formula  symmetry  system  functional  net Bader charge [e]  minimum O-Ca distance [angstrom]
calcium oxide  Fm$\bar{3}$m, no. 225  (211) slab, O site 0.05 Å under the highest surface atom, stepped slab, 15.6 Å thick, 6.78 × 8.30 Å² cell  r2SCAN  -1.50  2.13